PET-OMat-S (machine-learned potential) run on Fe4Co3Ni (space group P4/mmm) finished: single-crystal elastic constant C44 = 110.9 GPa
rev-vdW-DF2 run on B2 ScPt finished: single-crystal elastic constant C44 = 59.37 GPa, ν_H = 0.363, longitudinal wave speed c_L in a polycrystal = 4.275 km/s, isotropic aggregate V_S = 1.984 km/s, Debye characteristic temperature from elastic data = 255.6 K; vs observed: Debye temperature 227 K (CsCl type, calorimetric, extrapolated to 0 K)